Calculated properties

* aminated monoclinic HfO2(001), with 3.8 bridging NH2 and 3.8 bridging OH per nm², surface Hf atom (bonded to 5 O and N, and to F of the adsorbate; 1.1 Å below the adsorbate-free surface's top heavy atom; one of 2 alike) beside reacted hexafluorobutadiene (split into C4F5 (on O) and F (on Hf)), coverage 0.95 per nm²: PBEsol ΔSCF on r2SCAN+rVV10 geometries (remark: its lab check passed, but had no case like this; the surface is metastable, as it has a lower form; its calibration, in a metal, may not carry over; other products may be lower; less sure for a transition metal in a compound) Hf 4f7/2 binding energy (referenced to the vacuum level of the adsorbate-free surface, calibrated to one measured line) 20.23 eV